First-principles data

r²SCAN predicts that a neutral Al-on-Sr antisite (Al_Sr) in SrAlSiN3 (P21, No. 4) (48 atoms per supercell) has a total magnetization of the cell of 1 Bohr magnetons and a largest local spin magnetic moment μ_spin of 0.133 Bohr magnetons. r²SCAN+D3(BJ) gives a neutral Hf-on-Al antisite (Hf_Al) in Hf6MoAl (C2/m, No. 12) (32 atoms per supercell) a DOS within ~0.4 eV of E_F of 1.008 states/eV per atom. PET-OMAD-S (machine-learned potential) gives the (11-20) surface of RbScHgBr6 (P312, No. 149) (14.1 Å thick layer) a surface energy σ of 0.09 J/m2. PET-OMat-S (machine-learned potential) predicts that PdAu3Al4 (Cc) has a shear modulus (VRH average) of 39.80 GPa, a Young's modulus (Voigt–Reuss–Hill average) of 106.4 GPa, a highest Γ-point phonon frequency of the simulation cell of 333.9 1/cm, a VRH Poisson's ratio of 0.337, an aggregate compressional wave velocity V_P of 4.066 km s⁻¹ and a polycrystalline transverse sound velocity of 2.015 km s⁻¹. SG4 gives the neutral Ag vacancy (V_Ag) in Ag2TcI6 (R-3, No. 148) (36 atoms per supercell) a DOS within ~0.4 eV of E_F of 0.896 states/eV per atom. r²SCAN+D3(BJ) gives Y2SiSe (R-3m, No. 166) a DOS within ~0.2 eV of E_F of 0.177 states/eV per atom and a mean Fermi speed of 5.156 10⁵ m/s. r²SCAN+rVV10 predicts that the (010) surface of La2Fe2Al2C (C2/m, No. 12) (4.2 Å thick layer) has a surface energy σ of 1.62 J/m2. r²SCAN+rVV10 gives the (101) surface of FeAuZn (P4/nmm, No. 129) (11.3 Å thick layer) a net spin moment of 0.93 μ_B/atom. optB86b-vdW gives a neutral Mn-on-Al antisite (next to 9 Al and 2 Co) in MnCoAl12 (Amm2) (42-atom cell) a DOS within ~0.4 eV of E_F of 0.355 states/eV per atom, a spin polarization near the Fermi level of -9.27 %, a total magnetization of the cell of 3.218 Bohr magnetons and a largest local spin magnetic moment μ_spin of 2.988 Bohr magnetons. HSE06 predicts that F substituting for O in MnPbTeO6 (P312) (16.7% F) (remark: not the ground state) has a lattice parameter a of 5.207 Å, a length of lattice vector c of 5.427 Å, a mean dopant–neighbour distance over the 2 closest atoms of 2.190 Å and a change in cell volume per atom of 6.035 %. MACE-MPA-0 (machine-learned potential) gives Mn2Cr6Co (Immm) a formation energy from the elements of 0.09 eV per atom. As measured, bulk UO3 (phase not stated) has a band gap of 2.3 eV. HLE16 predicts that the (100) surface of eta-UO3 (13.0 Å thick layer) has a theoretical bandgap energy of 1.39 eV.